Computed values

| crystal | system | method | remark | result |
|---|---|---|---|---|
| the reaction O2* → 2 O* on Ir(111) precovered with 7.8 CO per nm² | 1.03 nm² cell | r2SCAN+rVV10//rev-vdW-DF2 | not checked against measurements | reaction energy at infinite separation of the adsorbed species -2.33 eV |
| the reaction CH3N(CH3)CH2CH2NCH3* → CH3N(CH3)CH2CHNCH3* + H* on Al-terminated NiAl(100) | - | RPBE//rev-vdW-DF2 | not checked against measurements | reaction energy at infinite separation of the adsorbed species -0.53 eV |
| CH₃C(CH₂)NC(CH₂)NC(CH₃)CH₃* → CH₃C(CH₂)NC(CH₂)NC(CH₂)CH₃* + H* step on the (001) face of Al/Cu-terminated η2-CuAl, indexed with b < c < a | - | r2SCAN+rVV10//rev-vdW-DF2 | not checked against measurements | reaction energy at infinite separation of the adsorbed species 0.12 eV |
| amorphous Si₃N₄ with 4.3 × 10¹⁴ F/cm² and 4.3 × 10¹⁴ NH/cm² | etch step (*N)2(*NH)SiF + HF(g) + H2O(g) → (*N)(*NH)SiF2 + *NH + H2O(g) (HF breaking the Si-N back bond (to *N), with H2O as the proton's relay), at the Si that starts bonded to F at 1.59, N at 1.69, N at 1.80 and N at 1.84 Å, whose 1.80 Å bond breaks, 1.16 nm² cell | r2SCAN+rVV10 | not checked against measurements; a ligand bridges two atoms, which the equation doesn't show; its edge-sharing tetrahedra may be unusually reactive; one patch of a glass that a learned potential made; one site of one small amorphous model; the surface is metastable, as it has a lower form | energy of the separated products relative to the separated reactants -0.38 eV |
| the reaction SiH2I2* → SiH2I* + I* on Co/Si-terminated CoSi(100) precovered with 2.6 acac per nm² | 1.56 nm² cell, acac: acetylacetonate | RPBE//rev-vdW-DF2 | not checked against measurements; it may split as it lands; the layer rearranges into a higher form than its reference, and a lower one may exist | reaction energy at infinite separation of the adsorbed species -0.51 eV |
| CH₃C* dissociation to CH₂C* + H* on the RuAl(110) surface exposing both Al and Ru | - | rev-vdW-DF2 | not checked against measurements | reaction energy at infinite separation of the adsorbed species 0.10 eV |
| SiCl₂* → SiCl* + Cl* on Si-terminated Mo₃Si(110) with 14.8 Si/nm² preadsorbed | 1.35 nm² cell | r2SCAN+rVV10//rev-vdW-DF2 | not checked against measurements; an adsorbed state may be short-lived; the surface itself rearranges; the layer rearranges into a higher form than its reference, and a lower one may exist; the layer has a lower arrangement that the search missed | reaction energy at infinite separation of the adsorbed species 0.05 eV |
| the reaction HCOOH* → HCO* + OH* on Ru(0001) precovered with 2.9 tmm per nm² | 1.02 nm² cell, tmm: trimethylenemethane | optB88-vdW//rev-vdW-DF2 | not checked against measurements; an adsorbed state may be short-lived | reaction energy at infinite separation of the adsorbed species -0.27 eV |
| SiHI* dissociation to SiH* + I* on the Ti₅Si₃(0001) surface exposing both Si and Ti | - | rev-vdW-DF2 | not checked against measurements; the program warned about an electronic state | reaction energy at infinite separation of the adsorbed species -1.07 eV |
| breakdown of Al(CH₃)₃Cl already adsorbed on rhodium (100) into Al(CH₃)₂Cl* and CH₃* | - | rev-vdW-DF2 | this method puts whole depositions too far uphill | reaction energy at infinite separation of the adsorbed species -1.42 eV |
| I elimination from adsorbed SiBr₂I₂ to adsorbed SiBr₂I on Si-terminated ZrSi₂(021) (lattice axes c < a < b) | - | r2SCAN+rVV10//rev-vdW-DF2 | not checked against measurements | reaction energy at infinite separation of the adsorbed species -2.03 eV |
| (110)-oriented germanium in which every top surface atom carries one H atom | etch step (*Ge)(*GeH)2GeH + Br2(g) → (*GeH)2GeHBr + *GeBr (Br2 breaking the Ge-Ge back bond), 1.36 nm² cell | RPBE//r2SCAN+rVV10 | not checked against measurements | reaction energy ΔE_r (product relative to isolated reactants) -0.80 eV |
| Al(C₂H₅)₃Cl* → Al(C₂H₅)₃* + Cl* step on Al-terminated D0₂₃-ZrAl₃(110) | - | rev-vdW-DF2 | this method puts whole depositions too far uphill | reaction energy at infinite separation of the adsorbed species -0.49 eV |
| the reaction C2H5* → C2H4* + H* on Si-terminated Mo5Si3(110) | - | optB88-vdW//rev-vdW-DF2 | not checked against measurements | reaction energy at infinite separation of the adsorbed species -0.32 eV |
| aminated monoclinic HfO2(001), with 3.8 bridging NH2 and 3.8 bridging OH per nm² | reaction N-H* + MoO2Cl2 → N-MoO2Cl* + HCl (first ligand exchange), 1.06 nm² cell | rev-vdW-DF2//r2SCAN+rVV10 | not checked against measurements | reaction energy from separated reactants to separated products, best site found -0.41 eV |
| Co(acac)3(ad) → Co(acac)2(ad) + acac(ad) at the cobalt (0001) surface | acac: acetylacetonate | rev-vdW-DF2 | this method puts whole depositions too far uphill | reaction energy at infinite separation of the adsorbed species -0.54 eV |
| the reaction CH3N(CH3)CH2CH2N* → CH3N(CH2)CH2CH2N* + H* on Al-terminated Ni2Al3(10-11) | - | RPBE//rev-vdW-DF2 | not checked against measurements | reaction energy at infinite separation of the adsorbed species -0.48 eV |
| CHCN* → CHC* + N* on Al/Cu-terminated θ-CuAl₂(101) | - | RPBE//rev-vdW-DF2 | not checked against measurements; the surface itself rearranges | reaction energy at infinite separation of the adsorbed species 0.52 eV |
| glassy GeSe | reaction Ge-Ge + HCl → Ge-Cl + H-Ge of one molecule with one Ge-Ge bond, mean over 3 typical bonds | PBE0-D3(BJ) on r2SCAN+rVV10 geometries | the same calculation in r2SCAN+rVV10 missed its lab check on reaction energies; a learned potential made the glass; many such bonds gave no path | reaction energy relative to the gas-phase molecule and the pristine glass (negative = exothermic) 0.86 eV |
| PF(ads) → F(ads) + P(ads) on NiSi(010) with Ni/Si termination (indexed for b < a < c) | - | r2SCAN+rVV10//rev-vdW-DF2 | not checked against measurements | reaction energy at infinite separation of the adsorbed species -1.51 eV |
| otherwise clean Si(001) 2×1 | reaction CH3* + H* → CH4(g) (recombinative desorption) at facing atoms of two dimer rows (Si-CH3 and Ge-H), 2.36 nm² cell | HSE06-D3(BJ)//r2SCAN+rVV10 | not checked against measurements; a bare dimer is flat rather than buckled in some state; a structure isn't fully relaxed | energy of reaction to the adsorbed products, without desorption 1.59 eV |
| reaction Ta(NH2)Cp(CO)3* → TaCp(CO)3* + NH2* on N-terminated ε-TaN(10-11) | - | RPBE//rev-vdW-DF2 | this method puts whole depositions too far uphill | reaction energy at infinite separation of the adsorbed species -1.77 eV |
| on-surface decomposition Co(CH₃N(CH₂)CH₂CH₂N(CH₃)CH₃)* → Co* + CH₃N(CH₂)CH₂CH₂N(CH₃)CH₃* over Co/Si-terminated CoSi₂(110) | - | RPBE//rev-vdW-DF2 | this method puts whole depositions too far uphill | reaction energy at infinite separation of the adsorbed species -0.62 eV |
| HfSi(210) surface reaction SiBr₂* → SiBr* + Br* (Si-terminated slab, cell edges b < c < a) | - | rev-vdW-DF2 | not checked against measurements | reaction energy at infinite separation of the adsorbed species -0.21 eV |
| amorphous SiO₂ containing one OH for every six silicon atoms (simulated as Si₃₆O₇₅H₆) | reaction Si-OH + HBr → Si-Br + H2O of one molecule with one Si-OH bond, at one 1.62 Å bond picked for a low transition state, with the attacked Si bonded to 4 O, and the leaving O to 1 H and 1 Si at an angle of 124° to the bond | PBE0-D3(BJ) on r2SCAN+rVV10 geometries | the same calculation in r2SCAN+rVV10 missed its lab check on reaction energies; the glass is a bond-switching model | net reaction energy (zero at infinitely separated molecule and glass, byproduct evolved as free gas, exothermic negative) 0.05 eV |
| otherwise clean AlN(10-10) | reaction SiH4(g) + NH2* → NH(SiH3)* + H2(g) (exchange with a surface group; the two bonds swap partners) at a surface Al atom, a neighbouring N bears H, 1.23 nm² cell | HSE06-D3(BJ)//r2SCAN+rVV10 | not checked against measurements; other bonds change too | overall reaction energy, from separated reactants to separated products -0.95 eV; pre-desorption reaction energy, from separated reactants to adsorbed products -1.25 eV; energy required to desorb the gaseous product 0.30 eV |
| ZnF₂(110) with a single ZnF₂ unit added | ligand transfer F* + SiHCl(CH3)2 → Cl* + SiHF(CH3)2, which hands Cl to the added Zn atom (originally bonded to 5 F), 1.65 nm² cell | rev-vdW-DF2//r2SCAN+rVV10 | not checked against measurements; the product has a lower form | net reaction energy including product desorption, relative to the separated reactants -0.58 eV; E_des(product) 0.83 eV |
| glassy As₂Se₃ | reaction Se-Se + HF → Se-F + H-Se of one molecule with one Se-Se bond, at one 2.35 Å bond picked for a low transition state, with the attacked Se bonded to 1 Se and 1 As, and the leaving Se to 1 Se and 1 As at an angle of 92° to the bond | PBE0-D3(BJ) on r2SCAN+rVV10 geometries | the same calculation in r2SCAN+rVV10 missed its lab check on reaction energies; a learned potential made the glass; the attacked bond doesn't fully break | reaction energy relative to the gas-phase molecule and the pristine glass (negative = exothermic) 1.27 eV |
| reaction NiCp2* + O* → Ni(Cp)* + cyclo[CH(O)CHCHCHCH]* on Ni(111) | - | optB88-vdW//rev-vdW-DF2 | this method puts whole depositions too far uphill | reaction energy at infinite separation of the adsorbed species -0.79 eV |
| the reaction SiH2I2* → SiH2I* + I* on Si-terminated C54-TiSi2(111) precovered with 5.9 I per nm² | 1.36 nm² cell | r2SCAN+rVV10//rev-vdW-DF2 | not checked against measurements; the surface itself rearranges; the layer has a lower arrangement that the search missed | reaction energy at infinite separation of the adsorbed species 0.16 eV |
| glassy SnO₂ | reaction Sn-O + HBr → Sn-Br + H-O of one molecule with one Sn-O bond, lowest found in a search over such bonds | r2SCAN on r2SCAN+rVV10 geometries | the same calculation in r2SCAN+rVV10 missed its lab check on reaction energies; a learned potential made the glass; the search is unsure in glasses with a metal; includes a lasting rearrangement of the glass | reaction energy relative to the gas-phase molecule and the pristine glass (negative = exothermic) 0.43 eV |
| breakdown of Pt(CH₃)₂(CO) already adsorbed on platinum (111) into Pt(CH₃)₂* and CO* | - | r2SCAN+rVV10//rev-vdW-DF2 | this method puts whole depositions too far uphill | reaction energy at infinite separation of the adsorbed species -0.27 eV |